1. freestanding (010)-oriented HfO₂ thin film 6 cation layers thick, cut from the ferroelectric orthorhombic Pca2_1 phase, polar axis along [001], (2×1) surface cell, no adsorbates: r2SCAN+rVV10 (remark: not checked against measurements) effective CN in cation plane 1, counted from the surface of higher vacuum energy 5.1, effective CN in cation plane 2, counted from the surface of higher vacuum energy 6.5, effective CN in cation plane 3, counted from the surface of higher vacuum energy 6.8, effective CN in cation plane 4, counted from the surface of higher vacuum energy 6.8, effective CN in cation plane 5, counted from the surface of higher vacuum energy 6.5, effective CN in cation plane 6, counted from the surface of higher vacuum energy 5.1
2. freestanding (010)-oriented Hf₀.₅Zr₀.₅O₂ thin film 6 cation layers thick, cut from the ferroelectric orthorhombic Pca2_1 phase, polar axis: c, cation order: alternating Hf/Zr planes, biaxial strain: -3%, adsorbates: none: r2SCAN+rVV10 (remark: not checked against measurements) effective coordination number (ECoN) of cation layer 1, counted from the surface (average of the two surfaces) 5.0, effective coordination number (ECoN) of cation layer 2, counted from the surface (average of the two surfaces) 5.9, effective coordination number (ECoN) of cation layer 3, counted from the surface (average of the two surfaces) 6.9
3. substrate-free ZrO₂ film 7 cation layers thick, cut parallel to the (110) plane of the monoclinic P21/c crystal, adsorbate-free: r2SCAN+rVV10 (remark: not checked against measurements) effective CN in cation plane 1, counted from the surface of higher vacuum energy 4.5, effective CN in cation plane 2, counted from the surface of higher vacuum energy 6.6, effective CN in cation plane 3, counted from the surface of higher vacuum energy 6.7, effective CN in cation plane 4, counted from the surface of higher vacuum energy 6.6, effective CN in cation plane 5, counted from the surface of higher vacuum energy 6.7, effective CN in cation plane 6, counted from the surface of higher vacuum energy 6.5